crystal & space group & system & functional & density of electronic states g(E) within roughly 0.4 eV on either side of the Fermi level [states/eV per atom] \\
\hline
ZrTiNbN3 & I4mm & at a (001) biaxial strain of -1% & PBE & 0.397 \\